{"formula": "RbBa2TaO5", "sg": "Immm", "case": "+1.6% biaxial strain in the (010) plane, other dimensions held", "xc": "r2SCAN+D3(BJ)", "theoretical VBM–CBM gap [eV]": 3.63}
{"formula": "rhombohedral ordered Zn₀.₂₅Mg₀.₇₅S₀.₇₅Se₀.₂₅", "sg": "No. 160", "case": "+1.5% biaxial strain in the (11-20) plane", "xc": "r2SCAN+D4", "theoretical VBM–CBM gap [eV]": 2.65}